DFT results

With DFT-LDA, we obtain for CaMgCo4 [F-43m] a cell volume per atom of 13.3 Å³ per atom.
With PET-OMat-S (machine-learned potential), we obtain for PtCuAl6 [P4/mmm] a minimum optical phonon frequency ω_min at the Γ point (imaginary modes negative) of 75.41 1/cm.
With HSE06+D3(BJ), we obtain for C2H6Cl5TaTe [Cmc21] (remark: doubtful: it includes the strain energy of another functional's geometry) a ΔHf of -0.69 eV per atom.
With SOGGA11, we obtain for BaGe2 [P6/mmm] (remark: doubtful) an average band velocity magnitude at EF of 5.028 10⁵ m/s.
Calculations on Fe3Pt2 [I4/mmm] (lattice fixed to that of Fe3Co2) with PBEsol+DMFT yield a largest persistent d-electron local moment in the paramagnet of 1.463 μ_B and a largest instantaneous d-shell moment m_inst of 2.168 μ_B.
Calculations on Ti5CuNi2 [P42/mmc] with DFT (r2SCAN) yield a cell volume per atom of 14.3 Å³ per atom.
Calculations on ScMnRh2 [P4/mmm] with PET-OMat-S (machine-learned potential) yield a cell volume per atom of 15.3 Å³ per atom.
With HISS+SOC, we obtain for LaAu2Li2 [I4/mmm] (+0.8% (001) biaxial strain) a cell volume per atom of 21.7 Å³ per atom.